DFT results

| crystal | symmetry | system | theory | hole effective mass mh* harmonically averaged over directions [m_0] |
|---|---|---|---|---|
| Sr6TeS4Se | C2/m | at 0.5 GPa | SCAN+rVV10 | 0.537 |